DFT results

## Fr3YLu2S6 (C2/m), at 4 GPa
HSE06 results
calculated band gap E_g: 2.80 eV

## Nb6PdGa (R-3)
SCAN+rVV10 results
DOS within ~0.4 eV of E_F: 1.162 states/eV per atom

## SnGeTe3 (P2_1/c)
r2SCAN0 results
calculated band gap E_g: 1.46 eV

## K2TaNbO6 (Cm), +1% uniaxial strain along [001]
PBEsol results
remark: doubtful
hole effective mass m_h* harmonically averaged over directions: 1.562 mₑ

## LaSn2TaO6 (R-3)
LAK results
hole effective mass m_h* harmonically averaged over directions: 0.716 mₑ

## VCrP (P-62m)
TM results
DOS within ~0.2 eV of E_F: 0.899 states/eV per atom

## lithium disulfide (P6_3/mmc)
CAM-B3LYP results
calculated direct band gap: 5.254 eV

## La2Ni4ZnGa3 (P-4m2), -2.4% uniaxial strain along [110]
r2SCAN results
DOS within ~0.2 eV of E_F: 0.761 states/eV per atom
uniaxial stress σ (positive in tension): -0.038 GPa